| Formula | System | Functional | Result |
|---|---|---|---|
| gaseous W(cyclo[NSiH2NHSiH2])Cl4 | - | ωB97X-D3(BJ) | electric dipole moment 5.73 D |
| isolated neutral Al–Pb atom pair | lowest state found, positive when the dipole vector (− to +) points toward Pb | scalar-relativistic r2SCAN | dipole at 0.6 Å internuclear separation -0.17 D; dipole at 0.7 Å internuclear separation 0.94 D; dipole at 0.8 Å internuclear separation 2.02 D; dipole at 0.9 Å internuclear separation 0.10 D; dipole at 1 Å internuclear separation -0.03 D; dipole at 1.1 Å internuclear separation 0.02 D |